bare Mo2N(001) in its β phase, ordered monolayer of the amine C18H39N (R-NH2 → RNH2*, R = octadecyl) / optB88-vdW on rev-vdW-DF2 geometries (remark: this kind of calculation missed its lab check; r2SCAN+rVV10's magnetism here may be an artefact) / most favorable packing density by energy per molecule (3.69 or 5.54): 3.69 molecules/nm²
amorphous InZnO_x (In/Zn = 1/3), In atom (bonded to 5 O; 3.68 Å from the defect) at an O vacancy holding one H (charge +1; as H on metal; the missing O was bonded to 1 In and 3 Zn; nearest metals Zn at 1.7 Å, Zn at 2.2 Å, In at 2.2 Å, Zn at 2.5 Å and Zn at 3.2 Å) / HSE06 on r2SCAN geometries (remark: such values missed their lab check, which had only other elements; a learned potential made the glass) / quadrupole coupling constant C_Q of ¹¹⁵In: 284 MHz
amorphous SiO2 with 4.1 Si-CH3 per nm², C atom (in a molecule with no bond to the surface; bonded to H and 2 C; one of 5 alike) of intact adsorbed benzaldehyde, coverage 0.69 per nm² / HSE06 ΔSCF on r2SCAN+rVV10 geometries (remark: not checked against measurements; one small patch, and a learned potential made the glass; at best metastable, as a reacted form is lower) / core-level C 1s binding-energy shift (relative to C bonded to H and 2 C in gaseous benzaldehyde, a mean over 5 such atoms): -1.07 eV
In-Ga-Zn oxide (amorphous, 10:1:1 metal atomic ratio), O atom (of a hydroxyl; neighbours In at 2.15 Å (which has 5 O), In at 2.16 Å (5 O), In at 2.33 Å (6 O); H at 0.968 Å; 0.97 Å from the defect) at interstitial H (charge +1; as a hydroxyl; nearest metals In at 2.7 Å, In at 2.7 Å, In at 2.9 Å, Zn at 3.1 Å and In at 3.1 Å) / r2SCAN meta-GGA (remark: such values missed their lab check; a learned potential made the glass) / oxygen-17 quadrupolar coupling C_Q: -6.98 MHz / electric field gradient asymmetry parameter: 0.65
CuAu-type InGaAs2, iridium dopant on a gallium site, an ordered alloy, in its lowest form at each charge / r2SCAN meta-GGA (remark: not checked against measurements) / ΔV_rel (q = +1, E_F = E_V): -1.8 Å3 / ΔV_rel (q = +1, E_F = E_C): 13.6 Å3 / biaxial strain coefficient of the formation energy ((001) plane, tensile strain positive) in charge state +1, Fermi energy at the valence-band maximum: -52 meV/% / lower limit over orientations of the formation energy vs. tensile strain slope, [100] uniaxial stress in the tetragonal setting, charge +1, Fermi energy at the valence band edge: -56 meV/% / upper limit over orientations of the formation energy vs. tensile strain slope, [100] uniaxial stress in the tetragonal setting, charge +1, Fermi energy at the valence band edge: 4 meV/%
transition state of the gas-phase abstraction Ir(EtCp)(CO)2 + CH3 → Ir(cyclo[C(CH2CH2)CHCHCHCH])(CO)2 + CH4, doublet path / ωB97X-D3(BJ) / magnitude of ν_imag: 1850 cm⁻¹ / Hirshfeld charge of the first reactant fragment: 0.03 e / net spin population on the first reactant fragment: 0.50
monoclinic HfO2, carbon-tin pair (C_O–Sn_Hf), charge +2, on the O site with 3 Hf at 2.04 to 2.14 Å, atom: O with 1 C at 1.44 Å and 2 Hf at 2.16 to 2.17 Å, 1.4 Å from the defect / r2SCAN meta-GGA / ground-state Bader charge of O: -1.24 e / Bader charge difference Δq of O (defective minus pristine crystal): 0.05 e
diamond cubic Si [Fd-3m], Au on Si's site next to interstitial vanadium (V, which isn't a vacancy), charge 0, spin 1, about C3v symmetry, nucleus: Si with 4 Si at 2.32 to 2.42 Å and 1 V at 2.51 Å, 2.51 Å from the atom with the most spin, mean of 3 alike / PBEsol on HSE06 geometries / Voronoi spin population of the atom: 0.060 electrons
amorphous InGaZnO4 (cooled at 3 K/ps), O atom (bonded to 1 In and 3 Zn; 3.58 Å from the defect) at an O vacancy holding one H (charge -1; as H on metal; the missing O was bonded to 2 In and 1 Zn; nearest metals In at 1.8 Å, In at 1.9 Å, Zn at 2.2 Å, Ga at 3.3 Å and Zn at 3.5 Å) / HSE06 on r2SCAN geometries (remark: such values missed their lab check; a learned potential made the glass; it may ionize in a larger cell; metals trap two of the electrons, and in HSE06 such forms are almost never as stable as charge +1) / oxygen-17 quadrupolar coupling C_Q: -2.44 MHz
amorphous Ga-Zn oxide (Ga:Zn = 1:5), Zn atom (bonded to 5 O; 3.70 Å from the defect) at interstitial H (charge -1; as a hydroxyl; nearest metals Zn at 2.5 Å, Zn at 2.5 Å, Zn at 2.6 Å, Zn at 2.6 Å and Zn at 2.9 Å) / r2SCAN meta-GGA (remark: not checked against measurements; a learned potential made the glass; it may ionize in a larger cell; metals trap two of the electrons, and in HSE06 such forms are almost never as stable as charge +1; includes a lasting rearrangement of the glass; without the cell's charged background, about 0.2 eV higher per unit of positive charge; with the core hole its sign may differ) / initial-state Zn 1s binding energy relative to the average for zinc in the defect-free film: 0.06 eV / initial-state zinc 1s core-electron binding energy minus that of the same atom without the defect: 0.06 eV
alpha-Al2O3 [R-3c, no. 167], tantalum dopant on an aluminum site, charge -3, spin 1/2, about C1 symmetry, nucleus: Al with 5 O at 1.82 to 2.10 Å, 2.52 Å from the atom with the most spin / DD-PBE0 on HSE06 geometries (remark: this charge is never the stable one; the isotropic part lacks core polarization) / ²⁷Al isotropic hyperfine coupling constant: 68.6 MHz / ²⁷Al anisotropic hyperfine constant b (A∥ = a + 2b): 5.40 MHz
Ta substituted for Ti at the (131) twin boundary in TiSi2 (C54 structure), 1.37 solute atoms per nm², with a the shortest axis and c the longest / RPBE (remark: not checked against measurements; the solute's site lies off the boundary plane) / energy of segregation from the same kind of site in bulk TiSi2 to the most stable site (negative if bound): 0.06 eV
Zn_Hf point defect close to the interface of amorphous HfO2 on amorphous In3GaZn2O8, 1.7 Å into the amorphous HfO2 from interface 2, at a site bonded to 6 O / HISS (remark: one site in one model; involves a charge at which the stack's own anions bond to each other; not converged with the cell's size; the same calculation in HSE06 missed its lab check) / +2/0 trap level above the valence band edge of amorphous In3GaZn2O8: 1.80 eV / 0/-2 trap level above the valence band edge of amorphous In3GaZn2O8: 2.26 eV
initially unpassivated gold (111) surface with fluorine adsorbed to an areal density of 10.3 atoms/nm², removal of one surface atom as AuF(g), 0.87 nm² cell / rev-vdW-DF2//r2SCAN+rVV10 (remark: not checked against measurements; a rebuilt layer, which a real surface needn't reach; an upper bound) / E_removal (easiest site found, any ligands from the surface): 2.71 eV
the reaction Al(N(CH3)2)F2* → Al(N(CH3)2)F* + F* on Al-terminated NiAl(100) / optB88-vdW//rev-vdW-DF2 (remark: this method puts whole depositions too far uphill) / energy change of the surface reaction, each species adsorbed on its own: 0.09 eV
diffusion of Ti along the Σ11 (332)[1-10] symmetric tilt GB in fcc Al / DFT (PBEsol) (remark: the same calculation in r2SCAN missed its lab check) / activation energy for migration of the Ti–vacancy pair on Al sites along [1-10]: 1.15 eV / activation energy for migration of the Ti–vacancy pair on Al sites along [11-3]: 1.69 eV / Ti interstitial(cy) migration barrier along [11-3]: 1.62 eV
Pca2₁ HfO2 with 12.5% La on cation sites and compensating vacancies on 3.12% of O sites, dopants filling adjacent cation planes perpendicular to the b axis in turn, stress-free, Hf28La4O62 cell, lowest unconstrained path found for polarization reversal in 32 formula units / r2SCAN meta-GGA (remark: not checked against measurements) / energy barrier to polarisation reversal, ΔE_b: 51.6 meV per formula unit
hydroxylated anatase TiO2 (001) facet with 4.7 singly coordinated OH groups per nm², surface Ti atom (bonded to 6 O; 1.5 Å below the adsorbate-free surface's top heavy atom) beside the adsorbed product of the step O-Ti(OMe)3* + H2O → O-Ti(OH)(OMe)2* + MeOH (earlier: Ti(OMe)4 monomer binds at O-H and loses OMe as MeOH), coverage 0.78 per nm² / r2SCAN+rVV10 (remark: the real surface's full reconstruction is left out; the product may have lower forms) / d_min(Ti–O): 1.77 angstrom / largest bond length d(Ti–O): 2.34 angstrom
monoclinic HfO2(010) film contacted on both sides by W(110), W atom (bonded to 1 O at 2.31 Å and 10 W at 2.58 to 3.25 Å; bonded to the added O; 2.2 Å into the electrode from the electrode's outer plane) at interstitial O (2.5 Å into the electrode from the electrode's outer plane) in a stack / LAK ΔSCF on r2SCAN geometries (remark: atoms' shifts narrowly missed their lab check; one small model of the interface) / Fermi-level-referenced W 4f7/2 binding energy (calibrated with one measured line): 31.42 eV / ΔBE of W 4f (reference: mean line inside the electrode, defect absent): 0.34 eV
wurtzite GaN [P63mc], interstitial B, charge +1, no free-carrier scattering, 1e20 defects/cm³ / HSE06 (partly with r2SCAN force constants) + T-matrix and Boltzmann transport (remark: the same calculation in r2SCAN missed its lab check on dopants that give free carriers; the defect's scattering is probably a little low) / average defect scattering rate of 1 THz phonons from the force-constant difference alone: 0.086 ns⁻¹ / average defect scattering rate of 1.5 THz phonons from the force-constant difference alone: 0.48 ns⁻¹ / average defect scattering rate of 2 THz phonons from the force-constant difference alone: 1.8 ns⁻¹ / average defect scattering rate of 3 THz phonons from the force-constant difference alone: 19 ns⁻¹ / average defect scattering rate of 4 THz phonons from the force-constant difference alone: 110 ns⁻¹ / average defect scattering rate of 6 THz phonons from the force-constant difference alone: 51 ns⁻¹
H-covered InN(000-1) surface, reaction In(CH3)3(g) + H* → In(CH3)2* + CH4(g) (exchange with a surface group; the molecule's C atom bonds to the surface group's H atom, and the rest of the molecule stays on the surface) at a surface N atom, H on three top atoms in four, 1.30 nm² cell / r2SCAN+rVV10 (remark: not checked against measurements; includes a rearrangement after desorption) / desorption energy of the gas-phase product: -0.27 eV
clean Ir(111), band of the antisymmetric C-H stretch of CH3 bonded to Si (6 modes per cell) at the reacting site after the step SiHMe3 → SiMe3* + H*, 1.0 nm² cell / DFT (PBEsol) (remark: such values missed their lab check in r2SCAN+rVV10; the product may have lower forms) / ω_harm (intensity-weighted mean): 3001 cm⁻¹
interstitial O near the interface of amorphous SiO2 on amorphous InGaZnO4 (model 2), 1.9 Å into the amorphous SiO2 from interface 2, bonded to 1 O at charge +1, bonded to 1 In + 1 Si at charge -2 / r2SCAN meta-GGA (remark: one site in one model; includes a wider rearrangement of the stack; the defect moves or rebonds away from this site; not converged with the cell's size; the same calculation in HSE06 missed its lab check) / 0/-2 trap level above the valence band edge of amorphous InGaZnO4: 0.73 eV
abstraction reaction WOF4 + SiCl3 → WOF3 + SiCl3F in the gas phase / PBE0-D3(BJ)//ωB97X-D3(BJ) (remark: the same calculation in ωB97M-V missed its lab check on transition metals' reaction enthalpies; strong spin-orbit coupling is left out) / H(products) − H(reactants) at 298 K: -92.2 kJ/mol